Computed values

According to PET-MAD-S 1.6 (machine-learned potential), HgCd$_{4}$SSe$_{4}$ (space group R3m) has a frequency of the lowest Γ-point optical mode (negative values denote imaginary frequencies) of 19.73 1/cm.
At the MACE-MPA-0+D3(BJ) (machine-learned potential) level, C$_{8}$H$_{10}$Se$_{4}$ (space group P2$_{1}$) shows a frequency of the lowest Γ-point optical mode (negative values denote imaginary frequencies) of 19.98 1/cm.
According to PBEsol, Ga$_{3}$PAs$_{2}$ (space group I$\bar{4}$m2) has a frequency of the lowest Γ-point optical mode (negative values denote imaginary frequencies) of 71.93 1/cm.
According to PBEsol, MgLi2SiSe4 (space group I-42m) has a frequency of the lowest Γ-point optical mode (negative values denote imaginary frequencies) of 64.53 1/cm.
According to r²SCAN, Cu$_{2}$In$_{3}$Bi (space group Fmm2) has a frequency of the lowest Γ-point optical mode (negative values denote imaginary frequencies) of 59.45 1/cm.
At the PBEsol level, ZrCuSi (space group P63/mmc) shows a frequency of the lowest Γ-point optical mode (negative values denote imaginary frequencies) of 107.1 1/cm.
According to HSE06, Ti$_{6}$PtIn (space group Pm$\bar{3}$) has a frequency of the lowest Γ-point optical mode (negative values denote imaginary frequencies) of 110.7 1/cm.
At the PBEsol level, HfWAg (space group P4/nmm) shows a frequency of the lowest Γ-point optical mode (negative values denote imaginary frequencies) of 78.46 1/cm.
According to PET-OMAD-S+D3(BJ) (machine-learned potential), Sc$_{2}$S$_{2}$Se (space group R3m) has a frequency of the lowest Γ-point optical mode (negative values denote imaginary frequencies) of 89.03 1/cm.
At the SevenNet-l3i5 (machine-learned potential) level, zinc metastannate (space group R32) shows a frequency of the lowest Γ-point optical mode (negative values denote imaginary frequencies) of 80.29 1/cm.
According to vdW-DF-C09, CaScIrPt (space group Amm2) has a frequency of the lowest Γ-point optical mode (negative values denote imaginary frequencies) of 58.50 1/cm.
According to PET-OMat-S (machine-learned potential), NiIrGe$_{2}$ (space group P2$_{1}$/m) has a frequency of the lowest Γ-point optical mode (negative values denote imaginary frequencies) of 84.61 1/cm.
At the PET-OMat-S (machine-learned potential) level, AgPS (space group Pnma) shows a frequency of the lowest Γ-point optical mode (negative values denote imaginary frequencies) of 20.99 1/cm.
At the PET-MAD-S 1.6 (machine-learned potential) level, CsLiZnF$_{6}$ (space group P$\bar{3}$1c) shows a frequency of the lowest Γ-point optical mode (negative values denote imaginary frequencies) of 38.07 1/cm.
According to PBEsol, Ca$_{2}$GaNbO$_{6}$ (space group I4/m) has a frequency of the lowest Γ-point optical mode (negative values denote imaginary frequencies) of -125.8 1/cm, an ε$_{∞}$ (isotropic average) of 4.819, a n$_{avg}$ (long-wavelength limit, mean over directions) of 2.195 and a refractive index difference n$_{e}$ − n$_{o}$ of 0.028.
According to MACE-MPA-0 (machine-learned potential), Lu$_{3}$Ru$_{2}$Pt (space group P4/mmm) has a frequency of the lowest Γ-point optical mode (negative values denote imaginary frequencies) of 50.18 1/cm.